Computed values

HSE06+D3 gives a sheet of YFBr2 in Immm (3 layers) a cleavage energy of 0.13 J/m². rVV10 gives a nanosheet of PtTa2S4Se2 in C2/m (1 layer) a cleavage energy of 0.44 J/m². r2SCAN+D3(BJ) gives a nanosheet of Hf3S4Te2 in C2/m (1 layer) a cleavage energy of 0.28 J/m². MACE-MPA-0+D3(BJ) (machine-learned potential) gives a nanosheet of BSe in R3m (1 layer) a cleavage energy of 0.11 J/m².